Simulation summary

Q: What does DFT-HSE06 give for a substitutional manganese impurity at the germanium site (Mn_{Ge}) in beta-molybdenum digermanide (doped with 5.56% manganese)?
A: The DOS near E_F (about ±0.4 eV) is 0.213 states/eV per atom, the spin polarization ratio near the Fermi energy is 40.49 %, the total magnetic moment per cell is 3.51 μB and the largest local magnetic moment (spin contribution) is 4.244 μB.

Q: What does optB88-vdW give for monoclinic La3Sn2Tl4 [C2/m]?
A: The DOS near E_F (about ±0.4 eV) is 0.362 states/eV per atom.

Task: estimate the r2SCAN+D3(BJ) result for a substitutional gold impurity at the sulfur site (Au_{S}) (site 1 of 3) in monoclinic HfS3 (hafnium trisulphide) [P21/m] (1 out of 24).
Answer: energy of substitution 1.5 eV

Q: What does DFT-r2SCAN give for Ca2FeN2 [C2/m] (remark: not the ground state)?
A: The magnetic moment is 0.4 μB per atom.